{"formula": "gas-phase dissociative ionization e⁻ + Ta(NtBu)H2 → TaH2⁺ + NtBu + 2 e⁻", "xc": "r2SCAN-D4//ωB97X-D3(BJ)", "remark": "not checked against measurements", "thermodynamic energy threshold E_thr at 0 K [eV]": 13.76}
{"formula": "the reaction Si2* → 2 Si* on Si-terminated NiSi2(111)", "xc": "RPBE//rev-vdW-DF2", "remark": "not checked against measurements; an adsorbate's atoms are at most weakly bonded to each other", "reaction energy at infinite separation of the adsorbed species [eV]": -0.86}